Calculated properties

Calculations on a substitutional Pb atom (Pb_{Si}) in Si-I (electrically neutral, 1x10^20 defects/cc) with r2SCAN + T-matrix and Boltzmann transport (remark: this method missed its lab check) yield a suppression of the phonon thermal conductivity at 300 K of 64 % and a Δ(1/κ) at 300 K of 11 m K/kW.
Calculations on a substitutional Mo atom (Mo_{C}) in C (Fd-3m) (neutral charge state, spin moment 2 μB, defect density 1×10²⁰ cm⁻³) with r2SCAN + T-matrix and Boltzmann transport (remark: this method missed its lab check; leaves out scattering by the defect's spin or reorientation) yield a suppression of the phonon thermal conductivity at 300 K of 80 % and a Δ(1/κ) at 300 K of 1.7 m K/kW.
Calculations on Y substituting for C (Y_{C}) in 4H-SiC (4H polytype, C k site, charge state +3, off-site Y resembling an interstitial-vacancy pair, free-carrier scattering neglected, defect concentration 1×10²⁰ cm⁻³, directionally averaged) with PBEsol (partly with r2SCAN force constants) + T-matrix and Boltzmann transport (remark: the same calculation in r2SCAN missed its lab check on dopants that give free carriers; the defect's scattering is probably a little low; from a small supercell, whose images affect the defect strongly; sensitive to a small gap between the defect's levels) yield a suppression of the phonon thermal conductivity at 300 K of 73 % and a Δ(1/κ) at 300 K of 6.5 m K/kW.
With HSE06 (partly with r2SCAN force constants) + T-matrix and Boltzmann transport, we obtain for Ag substituting for Ga (Ag_{Ga}) in cubic GaAs (1E20 defects/cc, defect charge -2, free-carrier scattering off) (remark: the same calculation in r2SCAN missed its lab check on dopants that give free carriers; the defect's scattering is probably a little low) a suppression of the phonon thermal conductivity at 300 K of 44 % and a Δ(1/κ) at 300 K of 17 m K/kW.